Crystal  Method  Remark  Schottky barrier height for electrons [eV]  Schottky barrier height for holes [eV]
B2 VTc(100) contact on TiO₂(100) (P4₂/mnm)  r²SCAN+rVV10 with HSE06 band edges  this method failed a lab check: a barrier's change between two metals on one substrate  0.482  2.89